Calculations on In₂Al₂NP₃ [Cm] with HSE06 hybrid DFT yield a theoretical band gap of 0.00 eV. With r2SCAN meta-GGA, we obtain for CdZn2SSe2 [Cm] a theoretical band gap of 1.57 eV. With HSE06 hybrid DFT, we obtain for Hf3Te [I-4] a theoretical band gap of 0.00 eV. With r2SCAN meta-GGA, we obtain for a (1 1 0)-oriented surface of Cs₂KIrH₆ [Fm-3m] (film thickness 9.3 Å) a theoretical band gap of 2.17 eV. Calculations on a (10-10)-oriented surface of Sc₃Pd₂Al₃Si [P-62m] (film thickness 6.1 Å) with r2SCAN meta-GGA yield a theoretical band gap of 0.00 eV. With HSE06 hybrid DFT, we obtain for a (11-20)-oriented surface of CdCo₂F₆ [P-31m] (film thickness 10.3 Å) a theoretical band gap of 3.94 eV. Experiment gives GeO2 (rutile, P42/mnm) a band gap of 4.68 eV. With WC, we obtain for beta-cristobalite-type GeO2 [I-42d] a theoretical band gap of 4.18 eV. Calculations on CdHfN₂ [P3m1] with LDA (VWN) yield a theoretical band gap of 1.08 eV. Calculations on AgVF₆ [C2/m] with DFT (PBEsol) yield a theoretical band gap of 1.06 eV. With HSE06 hybrid DFT, we obtain for Fr₂ZnCdSb₂ [Amm2] a theoretical band gap of 0.36 eV. Calculations on the (110) surface of MoCoGe4 [Pmc21] (9.5 Å film) with HISS yield a theoretical band gap of 0.00 eV. With HSE06 hybrid DFT, we obtain for a (0 0 1)-oriented surface of Pd₄Au [Immm] (film thickness 13.9 Å) a theoretical band gap of 0.00 eV.